DFT results

Formula & Case & Theory & Total spin population on the atoms of the first reactant \\
\hline
gas-phase IrCl3 + Si2H6 ligand-exchange product complex before dissociation into IrHCl2 and SiH3SiH2Cl & triplet state & ωB97X-D3(BJ) & 1.82 \\
first-order saddle point on the gas-phase addition pathway from MoO2Br2 + HCHO to Mo(HCOO)(OH)Br2 & triplet pathway, step 1 of 2 & ωB97X-D3(BJ) & 1.88 \\
reactant complex of the gas-phase abstraction Ni(tmeda)Cl2 + SiH3 → Ni(tmeda)Cl + SiH3Cl & doublet; tmeda: tetramethylethylenediamine & ωB97X-D3(BJ) & 1.15 \\
reactant-side complex (gas-phase silylation, NiCl2 + Si2H6 → Ni(SiH3)Cl + SiH3Cl) & triplet state & ωB97X-D3(BJ) & 1.86 \\
the product complex of the gas-phase abstraction CoCl2 + SiH3 → CoCl + SiH3Cl & triplet & ωB97X-D3(BJ) & 1.96 \\
product complex of the gas-phase reaction HfCpCl3 + Si(OSiH3)3 → HfCpCl2 + SiCl(OSiH3)3 & doublet; second reactant: a molecular model of an E′ centre, which is a threefold Si with an unpaired electron; surface modeled: silica & ωB97X-D3(BJ) & 0.89 \\
product complex of the gas-phase ligand exchange Cu(acac)2 + AlCl3 → Cu(acac)Cl + Al(acac)Cl2 & doublet; acac: acetylacetonate & ωB97X-D3(BJ) & 0.79 \\
post-reaction complex for the gas-phase silyl transfer IrCl3 + Si2H6 → Ir(SiH3)Cl2 + SiH3Cl & triplet state & ωB97X-D3(BJ) & 1.78 \\